Q: What does PET-OMAD-S (machine-learned potential) give for Zr₃Nb₂N₅ in R3̄m, No. 166?
A: The elastic stiffness constant C44 is 186.7 GPa, the Voigt-Reuss-Hill Poisson ratio ν_VRH is 0.289, the vL (polycrystal) is 7.396 km/s, the shear sound speed (polycrystalline) is 4.027 km/s and the Debye temperature (elastic) is 597.0 K.